DFT results

We ran rigid-ion Morse (force field) on LiScO2 (P41212) and found that its volume is 14 Å³/atom.

We ran MACE-MPA-0 (machine-learned potential) on CoIrRu2 (P3m1, No. 156) (remark: without LO-TO splitting) and found that its top optical phonon is 238 cm-1.

We ran PBEsol on spinel zinc indate and found that its mean electron mass is 0.18 m_e.

When K2WCl6 (Fm-3m) (-1% biaxial strain in the (001) plane) is calculated with r²SCAN, the volume is 26 Å³/atom.

When In4P2NSb (R3m) (+0.5% biaxial strain in the (0001) plane) is calculated with PBEsol, the density of states within about 0.2 eV of the Fermi level is 0.127 states/eV per atom, the energy relative to the unstrained cell is 0.371 meV/atom and the mean in-plane stress, positive in tension is 0.560 GPa.

We ran PBE+D3 on aluminum nitride (F-43m, No. 216) ((110) biaxial strain, ε = -0.8%) and found that its energy relative to the unstrained cell is 1.923 meV/atom and its mean in-plane stress, positive in tension is -3.707 GPa.

We ran PBEsol on C2TaV (P4/mmm, No. 123) (with the lattice vectors of TaVN2) and found that its mean distance to the nearest neighbour is 2.121 Å and its mean distance from the C site to its 6 nearest neighbours is 2.127 Å.

We ran PBE on ScNbN2O (Cmmm) (-1% uniaxial strain along [010]) (remark: without LO-TO splitting) and found that its top optical phonon is 836 cm-1.

We ran HSE06@PBE on NbO8TaY2 (C222, No. 21) (at p = 1.5 GPa) and found that its computed smallest direct gap is 4.034 eV.

When D022 tantalum trialuminide (I4/mmm, No. 139) ([110] axis strained uniaxially by -2%) is calculated with PBEsol, the lowest optical phonon at the zone centre (negative if imaginary) is 163.3 cm⁻¹.

We ran LDA on Sb2Se2SnTe2 (R-3m, No. 166) ((0001) biaxial strain, ε = -1.6%) and found that its density of states within about 0.2 eV of the Fermi level is 0.265 states/eV per atom, its energy relative to the unstrained cell is 2.517 meV/atom and its mean in-plane stress, positive in tension is -0.816 GPa.

We ran PBE on LaO6RbSrTe (F-43m, No. 216) ((111) biaxial strain, ε = -1.6%) (remark: doubtful: the cells may differ in a second way, such as a distortion that only some of them made, so their differences needn't come from the stated change) and found that its energy relative to the unstrained cell is -7.280 meV/atom and its mean in-plane stress, positive in tension is -0.046 GPa.

When TiSnS4 (P-3m1) (-1.6% biaxial strain in the (0001) plane) is calculated with LDA (remark: doubtful: the gap is so narrow that the bands may be crossed or inverted), the computed smallest direct gap is 0.440 eV.

We ran vdW-DF on Co2FeP2W (Pmc21, No. 26) (remark: doubtful: it includes the strain energy of another functional's geometry) and found that its energy of formation is -0.3 eV/atom.

When Al4TaTi (F222, No. 22) is calculated with r²SCAN, the net moment is 0.2 μB/atom.

When Fe2LaO6Ru (R3, No. 146) is calculated with PBEsol, the density is 6.597 g/cm³, the mean distance to the nearest neighbour is 1.991 Å, the lattice constant a is 5.283 Å, the lattice constant c is 13.99 Å and the mean distance from the La site to its 6 nearest neighbours is 2.483 Å.